Crystal  System  Method  Remark  Result
α-cristobalite SiO2(101) with a single-silanol density of 4.9 nm⁻²  gain peak (mostly the O-H stretch of weakly hydrogen-bonded OH bonded to Si; the highest in wavenumber of 4 such) in the infrared difference spectrum (after less before, reacting groups only, field normal to the surface, 20 cm-1 line width) of the step O-H* + MoOCl4 → O-MoOCl3* + HCl, 1.6 nm² surface cell  r2SCAN+rVV10  such values missed their lab check in r2SCAN+rVV10; the product may have lower forms  band position (harmonic approximation) 3789 cm-1
hydrogen-terminated silicon (111) with one hydrogen atom on every surface atom  band of the umbrella of CH3 bonded to C (3 modes per cell) at the reacting site after the step Si-H* + Hf(NEtMe)4 → Si-Hf(NEtMe)3* + HNEtMe, 1.2 nm² surface cell  r2SCAN+rVV10  the product may have lower forms  intensity-weighted centroid of the harmonic frequencies 1379 cm-1